With transition-state theory on r2SCAN+rVV10 (no better than guessing on published processes), we obtain for the initial uptake of (cyclopentadienyl)tris(dimethylamido)hafnium with no inhibitor on TiC(100) (bare) versus OH-terminated a-SiO₂ at 4.1 per nm² (P_prec = 10 Pa) (remark: this method missed its lab check on sticking probabilities; first steps on ideal surfaces, not a film's selectivity; one patch of a glass that a learned potential made; the limits are for a further step that takes 1 s or no time; the slab has a lower form; this approach missed its lab check on selectivity; uptake on TiC(100) is rough) a lower end of the estimated range of log10 of the TiC(100) versus SiO₂ uptake-rate ratio at 150 °C of -1.6, a lower end of the estimated range of log10 of the TiC(100) versus SiO₂ uptake-rate ratio at 250 °C of -5.8, a lower end of the estimated range of log10 of the TiC(100) versus SiO₂ uptake-rate ratio at 350 °C of -8.7, an upper limit of the common logarithm of the ratio of the uptake rate on the (100) surface of TiC to that on SiO₂ at 150 °C of 0.0, an upper limit of the common logarithm of the ratio of the uptake rate on the (100) surface of TiC to that on SiO₂ at 250 °C of -0.3 and an upper limit of the common logarithm of the ratio of the uptake rate on the (100) surface of TiC to that on SiO₂ at 350 °C of -1.7.